Calculations on a free-standing 2D crystal of Sn₄TiS₈Se₂ (space group C2/m) (number of layers: 1) with r2SCAN+D3(BJ) yield a formation energy of -0.64 eV per atom. With optB88-vdW, we obtain for the (1 1 0) BiCuCa surface (space group F4̄3m) (9.3 Å thick) a work function of 3.35 eV. With HSE06, we obtain for the (0 1 0) double perovskite RhLa₂MgO₆ surface (8.4 Å thick) a net magnetic moment of 0.10 μB per atom. With LDA (VWN), we obtain for 1T-VS2 (space group P-3m1) a density of states within about 0.4 eV of the Fermi level of 0.678 states/eV per atom and a largest spin moment on one atom of 0.000 μB. With rSCAN, we obtain for Cr₃Nb₂Si (space group P6₃/mmc) a formation energy of -0.22 eV per atom. With HSE06, we obtain for the (0 1 0) HfBa₂OS₃ surface (space group Immm) (10.0 Å thick) a surface energy of 0.61 J/m². With r2SCAN, we obtain for the (0 0 1) Ni₃CoFe surface (space group Cmcm) (5.2 Å thick) a surface energy of 2.58 J/m². Calculations on a neutral Se vacancy (V_{Se}) (site 2 of 2) in ordered InTe₀.₅Se₀.₅ (space group P3m1) (32-atom supercell, elemental reference states) with LDA (remark: doubtful: it includes the strain energy of another functional's geometry) yield a formation energy of 2.82 eV.